Calculated properties

Au₂In₂SnSb (P4̄m2) by rVV10 -> formation energy -0.12 eV per atom